DFT results

crystal, symmetry, system, method, remark, calculated E_gap [eV], measured
Zn2InAl2, I4/mmm, "(100) surface, 4.0 Å film", BEEF-vdW, -, 0.00, -
Cs2TaBr6(110) surface, Fm-3m, 3.8 Å film, HSE06, -, 0.00, -
Y4N2Te3(010) surface, C2/m, 6.1 Å film, HSE06, -, 1.27, -
Ba2AgCu(11-20) surface, R3m, 4.6 Å film, r2SCAN+SOC, -, 0.00, -
NaLi4NBr2, R-3m, "(11-20) surface, 9.5 Å film", HSE12s, -, 2.10, -
LaSc3Lu4S12, Pm, -, PBEsol, -, 1.51, -
Y3Au2Zn, -, "(110)-oriented film, about 13 Å thick, with Ag for the outermost Au", HISS, -, 0.00, -
γ-MnO2(001) surface, C2/m, 15.0 Å film, r2SCAN, not the ground state, 0.31, "bulk MnO2 (β, P42/mnm): band gap = 0.26 eV"